Calculated properties

Crystal  Space group  Case  Functional  Remark  Result
hydrogen interstitial defect in amorphous In-Ga-Zn oxide of metal composition In:Ga:Zn = 4:1:1  -  sample #7, 174 atoms  DD-PBE0  a learned potential made the glass; the activation energy is too high, to judge by measurements; corrected for the glass's own relaxation  long-range migration barrier from the deepest site (charge +1) 1.15 eV
α-cristobalite SiO2(101) with 4.9 Q3 silanols (single Si-OH) per nm²  -  reaction O-H* + P(NMe2)3 → O-P(NMe2)2* + HNMe2 (first ligand exchange), 1.63 nm² supercell  ωB97M-V//r²SCAN+rVV10 with a CCSD(T) cluster correction  r2SCAN+rVV10 missed its lab check on barriers  activation barrier (from the adsorbed state) 1.30 eV; transition-state energy (relative to the separated reactants) 0.37 eV; reverse barrier (from an intermediate) 1.46 eV; overall barrier (largest rise from any state to a later one, desorption included) 1.30 eV
an O vacancy with added 2 F near the interface of amorphous SiO2 on amorphous InGaZnO4  -  1.6 Å into the amorphous SiO2 from interface 1  HSE06 hybrid DFT  one site in one model; shallow levels aren't counted  stable charge across the gap of amorphous InGaZnO4 0.00 e
amorphous mixed oxide of indium, gallium and zinc in the atomic proportions 1:3:2  -  12 In atoms, non-defective cell, melt-quench realization 5  LAK on r²SCAN geometries  such values missed their lab check, which had only other elements; a learned potential made the glass  mean size of the quadrupole coupling C_Q of ¹¹⁵In (over all) 194 MHz; mean size of the quadrupole coupling C_Q of ¹¹⁵In (over the 7 bonded to 5 O) 213 MHz; mean size of the quadrupole coupling C_Q of ¹¹⁵In (over the 5 bonded to 6 O) 167 MHz
the asymmetric 86° grain boundary (8 -9 1 5)/(4 -3 -1 -15) in hcp Ru  -  -  r2SCAN meta-GGA  not checked against measurements  grain boundary energy 2.27 J/m²
fluorine interstitial defect in amorphous In-Ga-Zn oxide of metal composition In:Ga:Zn = 5:1:3  -  fluoride site at q = -1, F–In bond lengths 2.23, 2.27 and 2.32 Å, E_F at the CBM, referenced to ½F2  HSE06 (relaxed in HSE06)  a learned potential made the glass; not checked against measurements; one site in one model  formation energy (charge -1) -2.42 eV
NiSi  Pnma, orthorhombic  vacancy-assisted Cu migration, Si sublattice, paired with V_Si, lattice parameters b < a < c  r2SCAN meta-GGA  not checked against measurements  solute-vacancy binding energy (positive if they attract) -0.20 eV
BaTiO3  P4mm  tetragonal perovskite structure, in tension along [100], other stresses relaxed  r2SCAN meta-GGA  in r2SCAN the structure is unstable, or nearly so, even before it's strained  transverse strain (along [010], at 30% tensile strain) -4.4 %; transverse strain (along [010], at 32.5% tensile strain) -4.7 %
C dangling bond back-bonded to three Si atoms near the Al2O3/4H-SiC(0001) interface  -  1.0 Å into the 4H-SiC from interface 2, the C face, (000-1), of 4H-SiC against Al2O3, total charge 0, reaction: among the atoms of C• + H2, a step that breaks C-H and Al-H and forms C-H, Al-H and Al-H  RPBE  one path at one site in one model; an end point may not be fully relaxed; the same calculation in HSE06 missed its lab check  energy of the final state relative to the neutral dangling bond alone and H2 in the gas 1.01 eV; reaction energy from separated reactants to separated products 0.62 eV
clean TiN(100)  -  reaction [C5H4N]* + Mo(PhEt)2 → [C5H4N]Mo(PhEt)* + PhEt (Mo(PhEt)2 = bis(ethylbenzene)molybdenum) at a full inhibitor layer of pyridine (bound by pyridine → C5H4N* + ½ H2; 4.5 per nm²), less one molecule per cell,, A = 1.78 nm², P = 10 Pa  transition-state theory on r²SCAN+rVV10  not checked against measurements; from a constrained structure, not a true saddle; with estimated vibrations  log10 of the prefactor of the reaction from the adsorbed state in s⁻¹ (250 °C) 12.8; log10 of the rate constant of the reaction from the adsorbed state in s⁻¹ (250 °C) -11.1
Cu(111) with one Cu atom 2.1 Å below the surface replaced by F  -  -  RPBE on rescaled rev-vdW-DF2 geometries  the same calculation in rev-vdW-DF2 missed its lab check on pure metals  substitution energy (F taken from gaseous HF minus ½ H2, Cu returned to solid Cu) 1.96 eV; segregation energy (from the like site 4.1 Å deep, negative if this site is favored) -0.09 eV
amorphous In-Ga oxide (In:Ga = 1:1)  -  In atom (neighbours O at 2.05, 2.09, 2.13, 2.18 and 2.20 Å; nearest metal In at 3.35 Å; 4.28 Å from the defect) at an O vacancy (charge +1; the missing O was bonded to 3 Ga; nearest metals Ga at 2.0 Å, Ga at 2.0 Å, Ga at 2.4 Å, In at 3.4 Å and Ga at 3.7 Å)  HSE06 on r²SCAN geometries  a learned potential made the glass; it may ionize in a larger cell; this form is never the stable one in HSE06  net s spin on the atom (in its PAW sphere) 0.002 electrons; net p spin on the atom (in its PAW sphere) 0.000 electrons; net d spin on the atom (in its PAW sphere) 0.000 electrons